| crystal | space group | case | functional | remark | result |
|---|---|---|---|---|---|
| VFe6Ga | P4/mmm | Cd substituting for Ga, 1 in 4 | r2SCAN | doubtful | ΔE_sub 1.66 eV |
| Ta2NbGa2 | P4/mbm | - | PBEsol | - | lowest zone-center optical phonon frequency (negative if imaginary) 78.12 1/cm |
| tetragonal Sc3Ru2Cu(110) surface | P4/mmm | 4.5 Å film | HSE06 | - | calculated band-gap energy 0.00 eV |
| trigonal MoAlN2 | P3m1 | carbon at the nitrogen position (C_N) (next to 3 Al and 1 Mo), 25% C | r2SCAN | - | density of electronic states g(E) within roughly 0.4 eV on either side of the Fermi level 0.420 states/eV per atom |
| monoclinic chromium diphosphide(100) surface | C2/m | 7.1 Å film | PBEsol | - | density of electronic states g(E) within roughly 0.2 eV on either side of the Fermi level 0.576 states/eV per atom |
| trigonal Co3AuSn2(10-10) surface | P-3m1 | 14.9 Å film | MACE-MPA-0 (machine-learned potential) | - | surface energy γ 1.21 J/m^2 |
| tetragonal BaCaZn(110) surface | I4mm | 13.6 Å film | HSE06 | doubtful: it includes the strain energy of another functional's geometry | surface energy γ 0.40 J/m^2 |
| rhombohedral Au3O2 | R-3m | - | AM05 | - | density of electronic states g(E) within roughly 0.4 eV on either side of the Fermi level 0.440 states/eV per atom |